{"formula": "orthorhombic scandium oxychloride (ScOCl)", "sg": "Pmmn", "xc": "r2SCAN+rVV10", "rms vibrational amplitude of scandium along a single axis at T = 298 K [Å]": 0.083, "rms vibrational amplitude of oxygen along a single axis at T = 298 K [Å]": 0.087, "rms vibrational amplitude of chlorine along a single axis at T = 298 K [Å]": 0.139}
{"formula": "monoclinic MnV2Se2S2", "sg": "C2/m", "xc": "r²SCAN", "remark": "without LO-TO splitting", "top zone-centre optical mode [cm⁻¹]": 317}